DFT results

ordered Sn₀.₅Si₀.₅O₂ (space group P2); SevenNet-l3i5+D3(BJ) (machine-learned potential); volume: 14.8 Å³/atom